Rh(100) with adsorbed cyclo-CH₂CHCHCH₂CHCHCHCH
functional: RPBE//rev-vdW-DF2
remark: the same calculation in rev-vdW-DF2 missed its lab check
E_ads (negative if bound): -1.55 eV
formation energy referenced to gas-phase CH₄ and H₂: 8.94 eV

AlH2(dmap) adsorbed on Al/Cu-terminated η2-CuAl(001) (axes b < c < a), dmap: 1-dimethylamino-2-propoxide
functional: optB88-vdW//rev-vdW-DF2
remark: the same calculation in rev-vdW-DF2 missed its lab check
E_ads (negative if bound): -2.72 eV
ΔE_form, energy zero set by solid Al and CH₄, H₂O, NH₃ and H₂ gases: 0.74 eV

Ru(hfac)2(CO)2 adsorbed on Ru(0001) precovered with 13.2 Al per nm², 1.59 nm² cell, hfac: hexafluoroacetylacetonate
functional: r2SCAN+rVV10//rev-vdW-DF2
remark: the same calculation in rev-vdW-DF2 missed its lab check on clean surfaces; the surface itself rearranges; an adsorbed state may be short-lived; the search may have missed a lower arrangement of the layer
E_ads (negative if bound): -3.21 eV

Ta(NtBu)(NEt2)3 adsorbed on bare bixbyite In2O3(111), molecularly adsorbed at 0.56 per nm²
functional: rev-vdW-DF2//r2SCAN+rVV10
remark: not checked against measurements
adsorption energy E_ads (negative = exothermic): -1.84 eV

O₂ on chlorine-treated α-Al₂O₃(0001) with 5.1/nm² terminal Cl and 5.1/nm² bridging OH, molecularly adsorbed at 0.73 per nm²
functional: rev-vdW-DF2//r2SCAN+rVV10
remark: not checked against measurements
adsorption energy E_ads (negative = exothermic): -0.07 eV

HNMe2 adsorbed on GaN(10-10), with one OH on each top Ga and one H on each top N, molecularly adsorbed at 1.01 per nm²
functional: HSE06-D3//r2SCAN+rVV10
remark: not checked against measurements
adsorption energy E_ads (negative = exothermic): -0.70 eV

atomic N adsorbed on AlN(10-10), with one OH on each top Al and one H on each top N, coverage 1.08 per nm²
functional: rev-vdW-DF2//r2SCAN+rVV10
remark: not checked against measurements; the surface is metastable, as it has a lower form; a bond of the surface opens
adsorption energy E_ads (negative = exothermic): -2.10 eV
adsorption energy using one-half the total energy of free N₂ as the zero: 3.05 eV

CH3CH(CH3)OH adsorbed on Mo(110) precovered with 2.3 acac per nm², 1.75 nm² cell, acac: acetylacetonate
functional: rev-vdW-DF2
remark: this method missed its lab check on clean surfaces; the layer has a lower arrangement that the search missed
E_ads (negative if bound): -0.62 eV